orthorhombic Ge$_{2}$SiN$_{4}$ in Imma, -0.75% isotropic strain within the (001) plane by r2SCAN → wavenumber of the lowest-lying optical phonon at the Brillouin zone centre (negative if imaginary) 180.9 1/cm, orientation-averaged phonon thermal conductivity at 300 K 61.68 W/(m·K), orientation-averaged phonon thermal conductivity at 300 K for isotopically pure material 66.30 W/(m·K)
trigonal LaAl$_{2}$Si$_{2}$ in P$\bar{3}$m1, +1% isotropic strain within the (0001) plane by PBEsol → wavenumber of the lowest-lying optical phonon at the Brillouin zone centre (negative if imaginary) 131.1 1/cm
Al3GaInAs5 in Imm2, on the lattice of InGaAl3P5 by PBEsol → wavenumber of the lowest-lying optical phonon at the Brillouin zone centre (negative if imaginary) 33.63 1/cm
KMgZnBO3Br2 in R3 by SevenNet-l3i5 (machine-learned potential) → wavenumber of the lowest-lying optical phonon at the Brillouin zone centre (negative if imaginary) 34.98 1/cm
tetragonal Cd$_{2}$Zn$_{3}$Te$_{5}$ in I$\bar{4}$m2 by HSE06 → wavenumber of the lowest-lying optical phonon at the Brillouin zone centre (negative if imaginary) 33.91 1/cm
monoclinic SO$_{3}$ in P2$_{1}$/c, +2.25% biaxial (001) strain at constant perpendicular cell length by rVV10 → wavenumber of the lowest-lying optical phonon at the Brillouin zone centre (negative if imaginary) 41.69 1/cm
monoclinic Hg$_{2}$MgZn$_{3}$S$_{6}$ in Cm, +4.5% shear, axes [001] and [010] by PET-OMat-S (machine-learned potential) → wavenumber of the lowest-lying optical phonon at the Brillouin zone centre (negative if imaginary) 22.35 1/cm
HfZr3Ag2 in P4mm by r2SCAN → wavenumber of the lowest-lying optical phonon at the Brillouin zone centre (negative if imaginary) 68.55 1/cm
rhombohedral Pb$_{2}$Si$_{3}$ in R$\bar{3}$m by LDA → wavenumber of the lowest-lying optical phonon at the Brillouin zone centre (negative if imaginary) 30.78 1/cm
orthorhombic Cu$_{3}$Zn$_{2}$Al in Cmmm by HSE03 → wavenumber of the lowest-lying optical phonon at the Brillouin zone centre (negative if imaginary) 49.55 1/cm
hexagonal LaAlSn in P$\bar{6}$m2 by r2SCAN → wavenumber of the lowest-lying optical phonon at the Brillouin zone centre (negative if imaginary) -60.54 1/cm
trigonal MgIr$_{2}$Sn$_{2}$ in P$\bar{3}$m1, +1.5% isotropic strain within the (11$\bar{2}$0) plane by r2SCAN → wavenumber of the lowest-lying optical phonon at the Brillouin zone centre (negative if imaginary) 72.52 1/cm
tetragonal Sr$_{4}$SbTe$_{2}$Cl in I4/mmm, +2.4% biaxial (100) strain at constant perpendicular cell length by PBEsol → wavenumber of the lowest-lying optical phonon at the Brillouin zone centre (negative if imaginary) -35.26 1/cm
trigonal Cd$_{2}$Al$_{2}$S$_{2}$Se$_{3}$ in P$\bar{3}$m1 by PET-MAD-S 1.6+D3(BJ) (machine-learned potential) → wavenumber of the lowest-lying optical phonon at the Brillouin zone centre (negative if imaginary) 37.25 1/cm
monoclinic Cs$_{2}$TlInCl$_{4}$ in P2/m by r2SCAN → wavenumber of the lowest-lying optical phonon at the Brillouin zone centre (negative if imaginary) -30.99 1/cm
rhombohedral V$_{2}$IrC in R3m, +1% [11$\bar{2}$0] uniaxial strain, lateral dimensions fixed by HSE06 → wavenumber of the lowest-lying optical phonon at the Brillouin zone centre (negative if imaginary) 130.8 1/cm